{"compound": "KAuH₂", "space_group": "R3̄m, no. 166", "method": "PET-MAD-S 1.6 (machine-learned potential)", "remark": "doubtful: it relaxed to a cell whose proportions differ from the given one's by over 8%", "volume [Å³/atom]": 21.1}
{"compound": "InGa₄As₄Sb", "space_group": "Cm, no. 8", "method": "HSE12", "directional harmonic mean hole mass ⟨1/mh*⟩⁻¹ [m_0]": 0.124}
{"compound": "Li₄OBrI", "space_group": "I4mm, no. 107", "method": "PBEsol", "arithmetic mean of the Voigt and Reuss shear moduli [GPa]": 18.82, "Young's modulus (Voigt–Reuss–Hill average) [GPa]": 46.14, "elastic constant C11 [GPa]": 68.34, "elastic constant C12 [GPa]": 18.28, "elastic constant C13 [GPa]": 16.89}
{"compound": "ordered MgS₀.₅Se₀.₅", "space_group": "R3̄m, no. 166", "system": "(0001)-plane biaxial strain: +1%", "method": "RS-DDH", "computed band gap [eV]": 3.13}
{"compound": "Mg3HfZrTiN6", "space_group": "C2", "method": "HSE06", "remark": "doubtful: it includes the strain energy of another functional's geometry", "mixing energy relative to Mg₃HfTi₂N₆ and Mg₃HfZr₂N₆ in the C2/m structure [meV per atom]": 11.54}
{"compound": "ZrRuNiAl", "space_group": "F-43m", "method": "PBEsol", "elastic constant C44 [GPa]": 81.30, "ν_VRH": 0.381, "longitudinal wave velocity of the polycrystalline aggregate [km s⁻¹]": 5.607, "polycrystalline transverse sound velocity [km s⁻¹]": 2.459, "elastic-constant Debye temperature TD [K]": 338.3}
{"compound": "Sr₂AsCl", "space_group": "R3̄m, no. 166", "system": "(0001)-plane biaxial strain: +1%", "method": "LDA", "remark": "doubtful", "ε(0)": 14.7}
{"compound": "LiS₈", "space_group": "P1̄, no. 2", "system": "external pressure of 3 GPa", "method": "rVV10", "maximum first-shell S–neighbour separation r_max [Å]": 1.928, "ΔV/V [%]": -8.977}
{"compound": "BaFe₂Si₂N", "space_group": "I4/mmm, no. 139", "method": "WC", "formation energy [eV atom⁻¹]": -0.54}
{"compound": "Na₂Rh", "space_group": "Fm3̄m, no. 225", "system": "external pressure of 1 GPa", "method": "r²SCAN+SOC", "net magnetic moment μ [μB per atom]": 0.28}
{"compound": "CsRbLi₄BiSb", "space_group": "Pmm2, no. 25", "method": "HSE06", "computed band gap [eV]": 0.99}
{"compound": "Nb₂C", "space_group": "P3̄m1, no. 164", "system": "(101̄0)-plane biaxial strain: +1.6%", "method": "HSE06", "computed band gap [eV]": 0.00, "measured": "unstrained NbC0.5 (alloy, orthorhombic): band gap 0 eV (a metal, no gap)"}